Formula & Case & Functional & Remark & Harmonic wavenumber [cm⁻¹] \\
\hline
Si (001) (2×1 phase, H-capped elsewhere) & band of the Ge-H stretch of GeH bonded to Ge and two Si (one mode per cell) at the reacting site after the step SiH3CH3(g) → SiH2CH3* + H* (at the two atoms of one dimer (bare Ge and bare Ge)), 2.4 nm² surface cell & DFT (PBEsol) & the product may have lower forms & 2007 \\